| formula | symmetry | system | functional | result |
|---|---|---|---|---|
| C8H8CuN14O4 | P21/c | - | r2SCAN+rVV10 | energy above hull (E_hull) 261 meV per atom; crystal binding energy relative to isolated atoms 4.80 eV per atom; ρ_calc 2.00 g cm⁻³ |
| Sc3Ni2IrSn3 | P-62m | 193Ir Mössbauer parameters | r²SCAN | isomer shift (IS) at the Ir site relative to Ir metal 0.30 mm/s |